{"compound": "bare TiN(100) modified by O replacing N (5.6 per square nanometre)", "system": "recoil ejection of TiO from the surface, outward normal kick, whole TiO moiety with shared ligands, anchored by 3 Ti-N, 1 Ti-O and 4 O-Ti bonds, Ti 0.27 Å below the highest atom, 0.71 nm² cell, 0 K", "method": "r2SCAN meta-GGA", "average Bader charge on the bonded N neighbours prior to recoil [e]": -1.77, "average Bader charge on the bonded O neighbours prior to recoil [e]": -1.43, "average Bader charge on the bonded Ti neighbours prior to recoil [e]": 1.70}